Simulation summary

compound & space group & system & functional & remark & highest zone-center phonon frequency [cm⁻¹] \\
\hline
tetragonal Sr$_5$Cd & P4/mmm, tetragonal & - & DFT-PBEsol & without LO-TO splitting & 109 \\
MnSiAl2 & I4/mmm & - & MACE-MPA-0 (machine-learned potential) & without LO-TO splitting & 386 \\
tetragonal SrAl$_2$ZrO$_6$ & P4/mmm, tetragonal & - & rigid-ion Morse (force field) & without LO-TO splitting & 885 \\
tetragonal MgInSnSb & P4mm, tetragonal & - & SevenNet-l3i5 (machine-learned potential) & without LO-TO splitting & 169 \\
orthorhombic Rb$_2$TaNbO$_6$ & Imm2, orthorhombic & - & MACE-MPA-0 (machine-learned potential) & without LO-TO splitting & 842 \\
tetragonal Mn$_3$Fe$_3$Co$_2$Ni$_2$ & P4mm, tetragonal & - & MEAM (force field) & without LO-TO splitting & 264 \\
tetragonal BaTa$_4$S$_6$ & P4/mmm, tetragonal & - & SevenNet-0 (machine-learned potential) & without LO-TO splitting & 308 \\
In2Al6P5As3 & P3m1 & - & PET-OMAD-S (machine-learned potential) & without LO-TO splitting & 442 \\
monoclinic CrIr$_2$ & C2/m, monoclinic & - & MACE-MPA-0 (machine-learned potential) & without LO-TO splitting & 243 \\
rhombohedral B$_5$AlN$_4$As$_2$ & R3, rhombohedral & - & MACE-MPA-0 (machine-learned potential) & without LO-TO splitting & 765 \\
tetragonal RhPtAl$_2$ & P4/mmm, tetragonal & - & PET-OMat-S (machine-learned potential) & without LO-TO splitting & 313 \\
tetragonal BaSr$_2$SnO & P4/mmm, tetragonal & - & DFT-PBEsol & without LO-TO splitting & 247 \\
Ir2CuAl & P4/mmm & - & DFT-PBEsol & without LO-TO splitting & 325 \\
tetragonal LaPt$_2$Ga$_2$ & P4/nmm, tetragonal & - & PET-OMat-S (machine-learned potential) & without LO-TO splitting & 219 \\
triclinic C$_6$H$_6$N$_2$O$_2$Te & P-1, triclinic & pressure: 2 GPa & rVV10 & without LO-TO splitting & 3332 \\
tetragonal RhNi$_4$ & I4/mmm, tetragonal & - & DFT-PBEsol & without LO-TO splitting & 283 \\
ZrPt5Ag2 & I4/mmm & - & DFT-PBEsol & without LO-TO splitting & 204 \\
BaAgCuSe2 & Cmme & - & SevenNet-l3i5+D3(BJ) (machine-learned potential) & without LO-TO splitting & 278 \\
tetragonal La$_2$RhPdB$_2$N$_2$ & P-4m2, tetragonal & - & DFT-PBEsol & without LO-TO splitting & 1004 \\
orthorhombic ordered Ta$_{0.5}$Nb$_{0.5}$As & Imm2, orthorhombic & under biaxial strain of +2.4% in the (001) plane & vdW-DF2 & without LO-TO splitting & 227 \\
trigonal AcAgSO$_6$ & P312, trigonal & - & MACE-MPA-0 (machine-learned potential) & without LO-TO splitting & 651 \\
monoclinic La$_4$ScSbSe$_2$ & P2/m, monoclinic & - & SevenNet-l3i5 (machine-learned potential) & doubtful: it relaxed to a cell whose proportions differ from the given one's by over 8%; without LO-TO splitting & 171 \\
triclinic C$_{36}$H$_{30}$N$_4$ & P-1, triclinic & pressure: 2 GPa & rVV10 & without LO-TO splitting & 3181 \\
tetragonal Mg$_3$LiAg$_2$ & P4/mmm, tetragonal & - & SevenNet-0 (machine-learned potential) & without LO-TO splitting & 285 \\